DFT results

[harmonic transition-state theory on optB88-vdW//rev-vdW-DF2] *CH₂CCCHCHCH + *O → *CH₂CCCHCHC + *OH on Rh(211) (remark: the same calculation in rev-vdW-DF2 missed its lab check on barriers): log10 of the forward rate constant in s⁻¹ (200 °C, per site at unit coverages) = 0.6, log10 of the forward rate constant in s⁻¹ (300 °C, per site at unit coverages) = 2.7, log10 of the forward rate constant in s⁻¹ (400 °C, per site at unit coverages) = 4.2, log10 of the backward rate constant in s⁻¹ (300 °C, per site at unit coverages) = -0.5
[harmonic transition-state theory on r2SCAN+rVV10//rev-vdW-DF2] dissociation of adsorbed HCOOH into adsorbed COOH and H on F-precovered Mo(110) (10.7 F atoms per nm²), lateral cell area: 1.12 nm² (remark: the same calculation in rev-vdW-DF2 missed its lab check on clean surfaces' barriers; the layer rearranges into a higher form than its reference, and a lower one may exist; the layer has a lower arrangement that the search missed; the barrier may be too high, as the path starts above the reactants' lowest state): log10 of the forward rate constant in s⁻¹ (200 °C) = 9.1, log10 of the forward rate constant in s⁻¹ (300 °C) = 9.8, log10 of the forward rate constant in s⁻¹ (400 °C) = 10.3, log10 of the backward rate constant in s⁻¹ (300 °C, per site at unit coverages) = 3.9
[harmonic transition-state theory on RPBE//rev-vdW-DF2] reaction ScCl3* + Al* → ScCl2* + AlCl* on Al/Sc-terminated Al3Sc(111) precovered with 16.4 Al per nm², lateral cell area: 1.16 nm² (remark: the surface itself rearranges; the layer rearranges into a lower form than its reference; an adsorbed state may be short-lived; may be too fast, as any rise to the separated fragments isn't counted): log10 of the forward rate constant in s⁻¹ (200 °C, per site at unit coverages) = 4.3, log10 of the forward rate constant in s⁻¹ (300 °C, per site at unit coverages) = 5.9, log10 of the forward rate constant in s⁻¹ (400 °C, per site at unit coverages) = 7.0
[harmonic transition-state theory on RPBE//rev-vdW-DF2] the reaction CHCH2CH2C* → CCH2CH2C* + H* on Ir(111) (remark: the saddle has no imaginary mode on a rigid slab): log10 of the forward rate constant in s⁻¹ (200 °C) = 13.0, log10 of the forward rate constant in s⁻¹ (300 °C) = 13.1, log10 of the forward rate constant in s⁻¹ (400 °C) = 13.1, log10 of the backward rate constant in s⁻¹ (300 °C, per site at unit coverages) = 6.7
[harmonic transition-state theory on optB88-vdW//rev-vdW-DF2] decomposition of SiF₂* into SiF* and F* over Ni/Si-terminated NiSi(010) (lattice constants ordered b < a < c) (remark: the same calculation in rev-vdW-DF2 missed its lab check on barriers): log10 of the forward rate constant in s⁻¹ (200 °C) = 9.8, log10 of the forward rate constant in s⁻¹ (300 °C) = 10.2, log10 of the forward rate constant in s⁻¹ (400 °C) = 10.5, log10 of the backward rate constant in s⁻¹ (300 °C, per site at unit coverages) = 7.1, log10 of the reaction probability per collision from the gas (300 °C) = 0.0
[harmonic transition-state theory on RPBE//rev-vdW-DF2] dissociation of adsorbed CH₃CH₂CHC into adsorbed CH₂CH₂CHC and H on Ru(0001): log10 of the forward rate constant in s⁻¹ (200 °C) = 4.2, log10 of the forward rate constant in s⁻¹ (300 °C) = 5.6, log10 of the forward rate constant in s⁻¹ (400 °C) = 6.6, log10 of the backward rate constant in s⁻¹ (300 °C, per site at unit coverages) = 7.4
[harmonic transition-state theory on rev-vdW-DF2] surface reaction SiCl₂F₂_ads → SiCl₂F_ads + F_ads on C54-type TiSi₂(131) terminated by both Si and Ti atoms (axis convention a < b < c) (remark: this method missed its lab check on barriers; DFT didn't follow the whole path): log10 of the forward rate constant in s⁻¹ (200 °C) = 9.5, log10 of the forward rate constant in s⁻¹ (300 °C) = 10.0, log10 of the forward rate constant in s⁻¹ (400 °C) = 10.4, log10 of the backward rate constant in s⁻¹ (300 °C, per site at unit coverages) = -8.0, log10 of the reaction probability per collision from the gas (300 °C) = -1.0
[harmonic transition-state theory on rev-vdW-DF2] *CH₂CHCHC → *CHCHCHC + *H on RuAl(100) (Al-terminated) (remark: this method missed its lab check on barriers): log10 of the forward rate constant in s⁻¹ (200 °C) = 2.0, log10 of the forward rate constant in s⁻¹ (300 °C) = 4.0, log10 of the forward rate constant in s⁻¹ (400 °C) = 5.4, log10 of the backward rate constant in s⁻¹ (300 °C, per site at unit coverages) = 7.3
[harmonic transition-state theory on RPBE//rev-vdW-DF2] dissociation of adsorbed CH₃CH₂OH into adsorbed CH₂CH₂OH and H on Co(0001): log10 of the forward rate constant in s⁻¹ (200 °C) = 0.8, log10 of the forward rate constant in s⁻¹ (300 °C) = 2.7, log10 of the forward rate constant in s⁻¹ (400 °C) = 4.1, log10 of the backward rate constant in s⁻¹ (300 °C, per site at unit coverages) = 7.7, log10 of the reaction probability per collision from the gas (300 °C) = -14.5
[harmonic transition-state theory on rev-vdW-DF2] the reaction AlH(CH3)F* → Al(CH3)F* + H* on Al/Rh-terminated RhAl(110) (remark: this method missed its lab check on barriers): log10 of the forward rate constant in s⁻¹ (200 °C) = 13.0, log10 of the forward rate constant in s⁻¹ (300 °C) = 13.1, log10 of the forward rate constant in s⁻¹ (400 °C) = 13.1, log10 of the backward rate constant in s⁻¹ (300 °C, per site at unit coverages) = 12.9, log10 of the reaction probability per collision from the gas (300 °C) = 0.0
[harmonic transition-state theory on r2SCAN+rVV10//rev-vdW-DF2] elementary step H₂O* + Cl* → HCl* + OH* on Co/Si-terminated CoSi₂(110) (remark: the same calculation in rev-vdW-DF2 missed its lab check on barriers): log10 of the forward rate constant in s⁻¹ (200 °C, per site at unit coverages) = 7.9, log10 of the forward rate constant in s⁻¹ (300 °C, per site at unit coverages) = 8.5, log10 of the forward rate constant in s⁻¹ (400 °C, per site at unit coverages) = 9.0, log10 of the backward rate constant in s⁻¹ (300 °C, per site at unit coverages) = 11.1
[harmonic transition-state theory on r2SCAN+rVV10//rev-vdW-DF2] decomposition SiF₂I₂* → SiFI₂* + F* over Si-terminated IrSi(011), indexed with b < a < c (remark: the same calculation in rev-vdW-DF2 missed its lab check on barriers; only an estimate, as no saddle converged): log10 of the forward rate constant in s⁻¹ (200 °C) = 6.5, log10 of the forward rate constant in s⁻¹ (300 °C) = 7.7, log10 of the forward rate constant in s⁻¹ (400 °C) = 8.4, log10 of the backward rate constant in s⁻¹ (300 °C, per site at unit coverages) = -9.0, log10 of the reaction probability per collision from the gas (300 °C) = -3.5